First-principles data

formula	symmetry	system	theory	result
LaFeO3 (lanthanum orthoferrite)	Pnma	nitrogen on the oxygen site (N(O)) (5-fold site), 1-in-24 replacement	PBEsol	DOS near EF (about ±0.4 eV) 0.518 states/eV per atom; spin polarization near EF -59.75 %; total spin magnetic moment of the cell 22.74 μ_B; largest on-site spin moment 2.491 μ_B
AgAl5	P3m1	In substituting for Al (site 6 of 10), 1 in 40	vdW-DF2	DOS near EF (about ±0.4 eV) 0.372 states/eV per atom